Simulation summary

When B migration by the vacancy mechanism in 4H-SiC (P63mc) (path: the lowest for long-range travel within one plane, on C's site, paired with a vacancy of C, charge +1) is calculated with GGA-PBEsol (remark: a rival form or path lies close; not checked against measurements), the ΔVm (> 0 if the migration barrier rises under compression) is 2.1 Å3, the rate of change of the diffusion barrier with equibiaxial tensile strain in the (001) plane is -71 meV/%, the smallest signed change in migration barrier per unit tensile strain over all orientations, uniaxial stress along [100] is -173 meV/% and the max. dE_m/dε over orientations (uniaxial stress ∥ [100], tensile ε > 0) is 132 meV/%.